| Compound | Symmetry | Case | Method | Mean NN distance [angstrom] | Slab thickness between the outermost nuclei [angstrom] | Separation of the closest pair of atoms [angstrom] |
|---|---|---|---|---|---|---|
| YSc2N3(010) surface | #71 | film thickness 9.3 Å | DFT (PBEsol) | 2.218 | 7.032 | 2.179 |
| zeta-Fe2N-type tungsten hemicarbide(001) surface | - | film thickness 7.8 Å | DFT (PBEsol) | 2.075 | 6.348 | 2.057 |
| antifluorite dimagnesium germanide(311) surface | - | film thickness 5.8 Å | DFT (r2SCAN) | 2.560 | 4.912 | 2.498 |
| TaNbN(100) surface | #129 | film thickness 4.7 Å | DFT (PBEsol) | 2.061 | 3.174 | 1.984 |